Calculated properties

TiMoCo6 (P-6m2); r2SCAN; near-Fermi-level density of states (DOS, window half-width ≈ 0.2 eV) 0.789 states/eV per atom; VRH shear modulus G 139.6 GPa; isotropic Young's modulus in the Voigt–Reuss–Hill (VRH) scheme 356.2 GPa; elastic stiffness coefficient c11 459.6 GPa; elastic stiffness coefficient c12 182.7 GPa; elastic stiffness coefficient c13 146.2 GPa
rock-salt YAs (Fm-3m), -3% biaxial strain in the (001) plane; PBEsol; near-Fermi-level density of states (DOS, window half-width ≈ 0.2 eV) 0.119 states/eV per atom; isotropically averaged Drude plasma energy 2.802 eV; Drude plasma frequency for light polarized along c 2.718 eV; ρ_0λ averaged over transport directions 47.91 10⁻¹⁶ Ω m²; basal-plane ρλ 46.39 10⁻¹⁶ Ω m²; c-axis resistivity scaling figure of merit (ρ_0λ) 51.28 10⁻¹⁶ Ω m²
B2 RuTi (Pm-3m); r2SCAN; near-Fermi-level density of states (DOS, window half-width ≈ 0.2 eV) 0.226 states/eV per atom; mean Fermi velocity ⟨v_F⟩ 7.437 10⁵ m/s
Ga2CS (P63/mmc); LDA (VWN); near-Fermi-level density of states (DOS, window half-width ≈ 0.2 eV) 0.189 states/eV per atom
SnCu2Sb (P-6m2); vdW-DF-cx; near-Fermi-level density of states (DOS, window half-width ≈ 0.2 eV) 0.390 states/eV per atom; mean Fermi velocity ⟨v_F⟩ 8.393 10⁵ m/s
K (Im-3m); rSCAN; near-Fermi-level density of states (DOS, window half-width ≈ 0.2 eV) 0.748 states/eV per atom; mean Fermi velocity ⟨v_F⟩ 8.399 10⁵ m/s
CuY (Pm-3m); LDA; near-Fermi-level density of states (DOS, window half-width ≈ 0.2 eV) 0.571 states/eV per atom; mean Fermi velocity ⟨v_F⟩ 5.958 10⁵ m/s
Ti2CuAl (P4/mmm); PBE; near-Fermi-level density of states (DOS, window half-width ≈ 0.2 eV) 1.225 states/eV per atom; mean Fermi velocity ⟨v_F⟩ 2.845 10⁵ m/s
NaCl-type tin arsenide; PBEsol; near-Fermi-level density of states (DOS, window half-width ≈ 0.2 eV) 0.311 states/eV per atom; mean Fermi velocity ⟨v_F⟩ 15.12 10⁵ m/s; isotropically averaged Drude plasma energy 8.917 eV; ρ_0λ averaged over transport directions 9.245 10⁻¹⁶ Ω m²
elemental silver; PBE; near-Fermi-level density of states (DOS, window half-width ≈ 0.2 eV) 0.274 states/eV per atom; mean Fermi velocity ⟨v_F⟩ 13.95 10⁵ m/s; isotropically averaged Drude plasma energy 8.990 eV; ρ_0λ averaged over transport directions 8.664 10⁻¹⁶ Ω m² [lab value: plasma energy 9 eV]
PdIn (Pm-3m); LDA; near-Fermi-level density of states (DOS, window half-width ≈ 0.2 eV) 0.365 states/eV per atom; mean Fermi velocity ⟨v_F⟩ 9.626 10⁵ m/s; isotropically averaged Drude plasma energy 7.768 eV; ρ_0λ averaged over transport directions 8.704 10⁻¹⁶ Ω m²
B11 ZrAg (P4/nmm); r2SCAN; near-Fermi-level density of states (DOS, window half-width ≈ 0.2 eV) 0.542 states/eV per atom; mean Fermi velocity ⟨v_F⟩ 5.065 10⁵ m/s
Au2CuIn (P3m1), on the lattice of Au2AgIn; PBEsol (remark: doubtful); near-Fermi-level density of states (DOS, window half-width ≈ 0.2 eV) 0.273 states/eV per atom
nickel hydride (Fm-3m); PBEsol; near-Fermi-level density of states (DOS, window half-width ≈ 0.2 eV) 0.395 states/eV per atom; mean Fermi velocity ⟨v_F⟩ 4.295 10⁵ m/s; isotropically averaged Drude plasma energy 5.796 eV; ρ_0λ averaged over transport directions 6.891 10⁻¹⁶ Ω m²
TaNbSi2 (P-6m2); r2SCAN; near-Fermi-level density of states (DOS, window half-width ≈ 0.2 eV) 0.808 states/eV per atom; mean Fermi velocity ⟨v_F⟩ 4.133 10⁵ m/s; isotropically averaged Drude plasma energy 4.739 eV; ħω_p,ab 4.129 eV; Drude plasma frequency for light polarized along c 5.769 eV; ρ_0λ averaged over transport directions 10.68 10⁻¹⁶ Ω m²
AuCu3-type YSn3 (Pm-3m); r2SCAN (remark: doubtful); near-Fermi-level density of states (DOS, window half-width ≈ 0.2 eV) 0.465 states/eV per atom
AuCu3-type lanthanum tristannide; PBE (remark: doubtful); near-Fermi-level density of states (DOS, window half-width ≈ 0.2 eV) 0.608 states/eV per atom; mean Fermi velocity ⟨v_F⟩ 6.037 10⁵ m/s
Ti2CS (P63/mmc); PW91+SOC; near-Fermi-level density of states (DOS, window half-width ≈ 0.2 eV) 0.252 states/eV per atom
WRuSi (F-43m); LDA+SOC (remark: doubtful); near-Fermi-level density of states (DOS, window half-width ≈ 0.2 eV) 0.089 states/eV per atom
WMoNSi (Pmm2), on the lattice of WMoCSi; PBEsol; near-Fermi-level density of states (DOS, window half-width ≈ 0.2 eV) 0.453 states/eV per atom; mean Fermi velocity ⟨v_F⟩ 4.000 10⁵ m/s; isotropically averaged Drude plasma energy 4.297 eV; ρ_0λ averaged over transport directions 12.65 10⁻¹⁶ Ω m²
Ca3GeP (Pm-3m); PW91; near-Fermi-level density of states (DOS, window half-width ≈ 0.2 eV) 0.915 states/eV per atom; VRH shear modulus G 22.15 GPa; isotropic Young's modulus in the Voigt–Reuss–Hill (VRH) scheme 54.95 GPa; elastic stiffness coefficient c11 82.96 GPa; elastic stiffness coefficient c12 11.47 GPa; elastic stiffness coefficient c44 15.91 GPa
B2 CuZn, at 8 GPa; PBEsol; near-Fermi-level density of states (DOS, window half-width ≈ 0.2 eV) 0.237 states/eV per atom; mean Fermi velocity ⟨v_F⟩ 13.61 10⁵ m/s; isotropically averaged Drude plasma energy 9.917 eV; ρ_0λ averaged over transport directions 6.853 10⁻¹⁶ Ω m²
WAs (I4_1md), on the lattice of NbAs; WC; near-Fermi-level density of states (DOS, window half-width ≈ 0.2 eV) 0.696 states/eV per atom; mean Fermi velocity ⟨v_F⟩ 3.825 10⁵ m/s
TiCd (P4/nmm), +3% biaxial strain in the (001) plane, other dimensions held; r2SCAN; near-Fermi-level density of states (DOS, window half-width ≈ 0.2 eV) 0.639 states/eV per atom; mean Fermi velocity ⟨v_F⟩ 3.301 10⁵ m/s; isotropically averaged Drude plasma energy 3.917 eV; ħω_p,ab 4.037 eV; Drude plasma frequency for light polarized along c 3.665 eV; ρ_0λ averaged over transport directions 16.10 10⁻¹⁶ Ω m²